[rev-vdW-DF2] H2 adsorbed on Ru(0001) precovered with 2.5 chd per nm², 1.59 nm² cell, chd: 1,3-cyclohexadiene (remark: a rough estimate, and no saddle): barrier to passage of the molecule through the surface layer, measured from the gas phase = 0.14 eV
[r2SCAN+rVV10] W(110) with 8.0 F per nm² on its terrace, etch step *WF3 + *F → WF4(g) (the W is an adatom, and takes F from the terrace), 1.13 nm² cell: W-F separation at the saddle point (bond formed in the reaction) = 2.50 Å, W-F distance at the transition state, a bond that the reaction breaks, shorter of two = 2.38 Å, W-F distance at the transition state, a bond that the reaction breaks, longer of two = 4.04 Å, lower bound on the imaginary frequency of the first-order saddle point = 225 1/cm
[ωB97X-D3(BJ)] gaseous IrH3⁺, doublet, cation of: iridium trihydride: ZPE = 0.591 eV
[DFT (PBEsol)] Pt2Mo-type Ni2V, structure optimized with r2SCAN, axes chosen so that c > b > a: Sharvin conductance per unit area through the (001) plane = 0.622 ×10¹⁵ S/m², Sharvin conductance per unit area through the (100) plane = 1.48 ×10¹⁵ S/m², Sharvin conductance per unit area through the (010) plane = 1.17 ×10¹⁵ S/m², Sharvin conductance per unit area through the (110) plane = 1.38 ×10¹⁵ S/m², Sharvin conductance per unit area through the (101) plane = 1.42 ×10¹⁵ S/m², Sharvin conductance per unit area through the (011) plane = 1.08 ×10¹⁵ S/m²
[HISS] O₂Si≡Si• centre near the SiO2/Si(110) interface, 1.4 Å into the amorphous SiO2 from interface 1, total charge +1, reaction: Si-H + H on an anion → bare Si + H2 (remark: one path at one site in one model; the same calculation in HSE06 missed its lab check): initial-state energy E_IS referenced to an isolated neutral DB, H2(g) and a hole at the silicon valence band edge = -1.03 eV, energy of the activated complex (ref. neutral DB alone, H2(g) and one hole at the Si VB edge) = -0.47 eV, product-state energy referenced to the neutral dangling bond alone, gaseous H2 and a hole at the valence band edge of Si = -0.88 eV
[ωB97X-D3(BJ)] gaseous SnMe3(OMe), name: methoxotrimethyltin: ZPE = 4.080 eV
[ωB97M-V//r2SCAN+rVV10] methylated a-SiO2 representing SiOCH, with surface densities of 2.8 nm⁻² for Si-CH3 and 1.4 nm⁻² for OH, butyl(dimethylamino)dimethylsilane adsorbed, 1.45 nm² supercell (remark: not checked against measurements; one patch of a glass that a learned potential made; the slab may have a lower form): molecular adsorption energy, E(surface + molecule) − E(surface) − E(molecule) = -1.05 eV
[r2SCAN meta-GGA] a-In–Ga–Zn–O with cation ratio In:Ga:Zn = 1:3:6, Ga atom (bonded to 4 O; 3.03 Å from the defect) at an O vacancy (charge +2; the missing O was bonded to 2 Ga and 2 Zn; nearest metals Zn at 2.4 Å, Ga at 2.4 Å, Zn at 2.5 Å, Ga at 3.0 Å and Zn at 3.1 Å) (remark: not checked against measurements; a learned potential made the glass; without the cell's charged background, about 0.2 eV higher per unit of positive charge; with the core hole its sign may differ): initial-state contribution to the Ga 1s binding energy shift from the average over Ga atoms in the defect-free film = -0.03 eV, Ga 1s binding energy shift without final-state effects, relative to the same atom in the absence of the defect = 0.25 eV
[DFT (PBEsol)] the Σ33 (714)[11-2] symmetric tilt grain boundary in bcc Mo (remark: not checked against measurements): work of separation, W_sep = 4.71 J/m2
[DD-RSH-CAM] scandium aluminum nitride (ScAl7N8) (Cm), arsenic dopant on a nitrogen site (As_N), atomically ordered alloy, substitution at the 2a Wyckoff site, 4 neighbouring Al atoms, average site–Al distance 1.94 Å (remark: a further charge may be stable): most positive thermodynamically stable charge state = 6 e, lowest stable charge state = 0.00 e
[r2SCAN+rVV10] lanthanum-doped wurtzite GaN (16.7% of cation sites), (0001) film, +1% epitaxial strain, one Ga40La8N48 SQS supercell (remark: not checked against measurements): κ_⊥ (static, perpendicular to c, fixed strain) = 13.04, ε_33^S (static) = 14.57
[PBE0-D3(BJ)] gaseous TeCl(NHtBu): Te-Cl bond length (central atom to ligand) = 2.381 Å, Te-N bond length (central atom to ligand) = 1.961 Å, intrinsic atomic orbital partial charge on the central tellurium = 0.59 e, QTAIM charge on the central Te = 0.90 e